{"formula": "Hf1 O6 Sc2 Sr1", "sg": "P6̄m2", "xc": "DFT-PBEsol", "mean atomic volume [Å^3/atom]": 14.0}
{"formula": "Ge2 Mn2 Sm1", "sg": "I4/mmm", "xc": "DFT-r2SCAN", "near-Fermi-level density of states (DOS, window half-width ≈ 0.2 eV) [states/eV per atom]": 1.222, "electron spin polarization in an energy window around EF [%]": 62.17, "maximum local spin moment [μB]": 5.346}
{"formula": "ordered In₀.₆Al₀.₄P", "sg": "C2/m", "xc": "PET-OMat-S (machine-learned potential)", "remark": "without LO-TO splitting", "ω_max(Γ) [cm^-1]": 261}
{"formula": "CBr3F3Si", "sg": "C2/m", "case": "on the lattice of CCl3F3Si", "xc": "r2SCAN+SOC", "hole eff. mass (directional harmonic avg.) [m_e]": 1.732}
{"formula": "C₈H₅ClN₄", "sg": "P1̄", "xc": "HSE06+D3(BJ)", "theoretical E_gap [eV]": 3.89}
{"formula": "C8H6S2", "sg": "P21/c", "xc": "DD-r2SCANH", "theoretical minimum direct band gap [eV]": 4.851}
{"formula": "lithium trichlorostannate", "sg": "P1", "xc": "evGW0@r2SCAN", "theoretical minimum direct band gap [eV]": 5.700}
{"formula": "NiO2", "sg": "P63mc", "xc": "r2SCAN+D3(BJ)", "bulk elastic modulus [GPa]": 80}